Compound  Symmetry  Theory  Calculated band gap [eV]
orthorhombic NiCuIn  Imma, orthorhombic  r2SCAN meta-GGA  0.00